Simulation summary

Calculations on N2Sn2Sr [P-3m1, No. 164] with r2SCAN meta-GGA yield a formation energy of -0.27 eV/atom.
With r2SCAN meta-GGA, we obtain for N2S3Sc4 [C2/c, No. 15] a net magnetic moment of 0.00 μB/atom.
With r2SCAN meta-GGA, we obtain for Fe2Ni3Be [P4/mmm] a bulk modulus of 195 GPa.
Calculations on PaO2F [R-3m] with r2SCAN meta-GGA yield an electronic permittivity by r2SCAN of 4.96.
Calculations on Cr5O8 [C2/m, No. 12] (transition: Curie) with PBE force theorem, mean field yield a mean-field Curie temperature by the force theorem of 623 K.
Calculations on Na2IrAs [Cmcm] with r2SCAN meta-GGA yield a formation energy of -0.27 eV/atom.
With r2SCAN meta-GGA, we obtain for AlPdPt [Pnma, No. 62] a net magnetic moment of 0.00 μB/atom.
With r2SCAN meta-GGA, we obtain for IrZn3 [P63/mmc, No. 194] a bulk modulus of 161 GPa.
Calculations on BeLiN [P21/c, No. 14] with HSE06 hybrid DFT yield a calculated least direct gap of 4.19 eV and a density of 1.99 g/cm³.
Calculations on Ga2Li5 [R-3m, No. 166] (compare: mixture) with RPBE yield a volume in RPBE of 16.51 Å³ per atom and a formation energy in RPBE of -0.247 eV per atom.
With GGA-PBE, we obtain for Cs4KMnS4 [C2/c, No. 15] a density of 3.22 g/cm³, an energy above competing phases of 20 meV/atom and a cohesive energy of 2.99 eV/atom.
Calculations on LiO4TiV [Imma, No. 74] with r2SCAN+U yield a net magnetic moment of 0.00 μB/atom.